Calculated properties

We ran DFT-PBEsol on trigonal Hg<sub>4</sub>S<sub>2</sub>SeTe [#156] (P3m1 order with 20% unlike pairs) and found that its relative energy vs. the P3m1 ordering with 40% heteroatomic pairs is -0.604 meV per atom.